Computed values

Task: estimate the PBEsol result for the (10-10) surface of CoFe in R-3m (4.3 Å film).
Answer: work function φ 4.66 eV

Task: estimate the SevenNet-l3i5 (machine-learned potential) result for Fe2PtNi in Pmmm (remark: doubtful: it relaxed to a cell whose proportions differ from the given one's by over 8%).
Answer: V/N 12.8 Å^3/atom

Q: What does PBE give for an isolated sheet of CdI2-type GeI2 (2 layers) (remark: doubtful)?
A: The hole conductivity effective mass (directional harmonic mean) is 1.366 m₀.

Q: What does BLYP give for the (0001) surface of phenacite-type Ge3N4 (6.2 Å film)?
A: The ionisation energy is 6.05 eV.

Q: What does LDA give for an isolated sheet of ordered Sn0.5Ge0.5S in P21/m (2 layers)?
A: The E_vac − E_CBM is 4.21 eV.

Q: What does SevenNet-l3i5 (machine-learned potential) give for an isolated sheet of ordered GeS0.5Se0.5 in Pmc21 (1 layer) (remark: doubtful: it includes the strain energy of another functional's geometry)?
A: The ΔHf is -0.20 eV per atom.

Task: estimate the PBE result for F substituting for O in NaCuO2 in C2/m (16.7% F) (remark: doubtful).
Answer: unit cell dimension a 6.550 Å

Task: estimate the PBEsol result for the (11-20) surface of Ga4P2AsSb in R3m (10.0 Å film).
Answer: E_vac − E_CBM 4.30 eV